First-principles data

crystal, system, method, remark, log10 of the reaction probability per collision (250 °C)
bare TiN(100), "reaction [C5H7O2]* + Ru(cymene)(chd) → [C5H7O2]Ru(cymene)* + chd (Ru(cymene)(chd) = (1,3-cyclohexadiene)(p-cymene)ruthenium) at a full inhibitor layer of acetylacetone (enol) (bound by Hacac → C5H7O2* + ½ H2; 3.4 per nm²), less one molecule per cell,, 1.78 nm² cell, gas at 10 Pa", transition-state theory on r2SCAN+rVV10, "not checked against measurements; a higher saddle may lie on the way; from a constrained structure, not a true saddle; with estimated vibrations", -28.1